{"compound": "interstitially O-doped asymmetric Σ75 52.2° (3 -4 0)/(2 -11 10) GB of CsCl-type RuAl", "system": "site at rank 16 of 127 in descending stability according to a machine-learned interatomic potential, solute atoms per area 0.75 nm⁻²", "method": "PBEsol", "remark": "not checked against measurements", "segregation energy relative to the most stable site in bulk RuAl (negative if bound) [eV]": -0.97}